DFT results

At the RPBE ΔSCF on r2SCAN+rVV10 geometries level, a surface N atom (bonded to 4 Ta, and to Si of the adsorbate; 0.3 Å above the adsorbate-free surface's top heavy atom) beside intact adsorbed Si2Cl6 on clean c-TaN(100) with a distorted structure (adsorbate coverage of 0.65 per nm²) (remark: its lab check passed, but had no case like this; the thin slab distorts; the surface is metastable, as it has a lower form; partly dissociated, with a bond stretched by over 18%; the slab is probably too thin, so it may be 0.4 eV off) shows a binding energy of the N 1s photoemission line (zero at the Fermi level, calibrated using one measured line) of 397.98 eV and a N 1s binding energy shift relative to the substrate peak of -0.47 eV.
According to r2SCAN ΔSCF on r2SCAN+rVV10 geometries, a surface N atom (bonded to 3 Al, and to Hf of the adsorbate; level with the adsorbate-free surface's top heavy atom) beside intact adsorbed Hf(NMe2)4 on bare AlN(10-10) (coverage 0.59 per nm²) (remark: its lab check passed, but had no case like this; partly dissociated, with a bond stretched by over 18%) has a binding energy Eb of the nitrogen 1s level with respect to the vacuum level of the surface without adsorbates (calibrated to one measured line) of 400.87 eV, a N 1s binding energy shift relative to the substrate peak of -0.24 eV, a N 1s BE shift from the substrate line (initial-state part only) of -0.16 eV and a final-state contribution to the N 1s core-level shift relative to the substrate peak of -0.08 eV.
According to HSE06 ΔSCF, an added N atom (bonded to 1 O at 1.43 Å, 1 Si at 1.83 Å and 2 In at 2.12 to 2.13 Å; 1.9 Å into the amorphous InGaZnO4 from the interface) at an O vacancy with 2 N in place of 2 O beside it (charge +2; 1.1 Å into the amorphous InGaZnO4 from the interface) in a stack of a-SiO2/a-InGaZnO4 stack (remark: atoms' shifts narrowly missed their lab check; one small model of the interface; includes a wider rearrangement of the stack; an unsure alignment) has a N 1s core-level binding energy referenced to the a-InGaZnO4 VBM (calibrated against one experimental line) of 396.64 eV.
At the RPBE ΔSCF on r2SCAN+rVV10 geometries level, an N atom (in C4H13N2Si; bonded to 2 C and Si) of the adsorbed product of the step SiH(NMe2)3 → SiH(NMe2)2* + NMe2* on bare TiN(100) (coverage 0.86 per nm²) (remark: its lab check passed, but had no case like this; the program warned about the relaxation's electronic state; the product may have lower forms; the hole is probably overscreened in this small cell) shows a binding energy of the N 1s photoemission line (zero at the Fermi level, calibrated using one measured line) of 399.02 eV and a N 1s binding energy shift relative to the substrate peak of 1.80 eV.
According to PBEsol ΔSCF on r2SCAN+rVV10 geometries, an N atom (in a molecule with no bond to the surface; bonded to N and C) of intact adsorbed benzotriazole on H-covered Ru(0001) (θ = 1 ML, fcc sites) (adsorbate coverage of 0.99 per nm²) (remark: its lab check passed, but had no case like this; a charge-transfer final state, so the main line may lie higher) has a binding energy of the N 1s photoemission line (zero at the Fermi level, calibrated using one measured line) of 398.80 eV.
According to r2SCAN ΔSCF on HSE06 geometries, an added N atom (bonded to 1 Ga at 1.83 Å and 3 Zn at 1.99 to 2.05 Å; 1.9 Å into the amorphous InGaZn4O7 from the interface) at an O vacancy with 2 N in place of 2 O beside it (charge +6; 1.3 Å into the amorphous InGaZn4O7 from the interface) in a stack of a-HfO2/a-InGaZn4O7 stack (remark: atoms' shifts narrowly missed their lab check; one small model of the interface; includes a wider rearrangement of the stack; an unsure alignment; atoms move off their sites; the defect has rebonded away from its first site) has a N 1s core-level binding energy referenced to the a-InGaZn4O7 VBM (calibrated against one experimental line) of 395.67 eV.
According to PBEsol ΔSCF on r2SCAN+rVV10 geometries, an N atom (in C4H12NSi; bonded to 2 C and Si) of reacted SiMe3(NMe2) (split into C4H12NSi (on C) and CH3 (on C)) on bare diamond(100), with symmetric dimers (2×1) (coverage 0.99 per nm²) (remark: its lab check passed, but had no case like this; other products may be lower) has a binding energy Eb of the nitrogen 1s level with respect to the vacuum level of the surface without adsorbates (calibrated to one measured line) of 404.25 eV.
At the PBEsol ΔSCF on r2SCAN+rVV10 geometries level, an N atom (in NH; bonded to H, and to O of the surface; accepting an H bond from O) of reacted atomic N (turned into NH (with H from the slab, on O)) on amorphous Al2O3 with 7.2 OH groups/nm² (adsorbate coverage of 0.90 per nm²) (remark: its lab check passed, but had no case like this; one small patch, and a learned potential made the glass; the surface is metastable, as it has a lower form; other products may be lower; less sure, as electrons probably drifted into a level that the hole pulls down; about the mean of a spin-split line) shows a binding energy Eb of the nitrogen 1s level with respect to the vacuum level of the surface without adsorbates (calibrated to one measured line) of 405.15 eV.
At the r2SCAN ΔSCF on r2SCAN+rVV10 geometries level, an N atom (bonded to 2 C and Ta, and to Si of the surface; one of 2 alike) of intact adsorbed Ta(NMe2)5 on SiO2 (amorphous, dried, strained and exposed Si, free OH: 1.4/nm²) (adsorbate coverage of 0.69 per nm²) (remark: its lab check passed, but had no case like this; one small patch, and a learned potential made the glass; the surface is metastable, as it has a lower form; at best metastable, as a reacted form is lower) shows a binding energy Eb of the nitrogen 1s level with respect to the vacuum level of the surface without adsorbates (calibrated to one measured line) of 404.47 eV.
At the HSE06 ΔSCF level, an N atom (bonded to 3 Si at 1.75 to 1.77 Å; 5.1 Å from the defect's centre; 0.9 Å into the 4H-SiC from the interface) at interstitial H (charge -1; 3.5 Å into the amorphous SiO2 from the interface) in a stack of nitrided SiO2/4H-SiC(11-20) (remark: atoms' shifts narrowly missed their lab check; one small model of the interface) shows a N 1s BE (vs. 4H-SiC VBM, calibrated to one measured line) of 395.62 eV.
At the PBEsol ΔSCF on r2SCAN+rVV10 geometries level, a surface N atom (bonded to 2 H and Si, and to Ti of the adsorbate; donating an H bond to N; level with the adsorbate-free surface's top heavy atom) beside intact adsorbed Ti(OMe)4 on NH2/NH-terminated β-Si3N4(0001) with 6.0 NH2 nm⁻² and 6.0 NH nm⁻² (adsorbate coverage of 0.67 per nm²) (remark: its lab check passed, but had no case like this) shows a binding energy Eb of the nitrogen 1s level with respect to the vacuum level of the surface without adsorbates (calibrated to one measured line) of 402.31 eV and a N 1s binding energy shift relative to the substrate peak of 1.75 eV.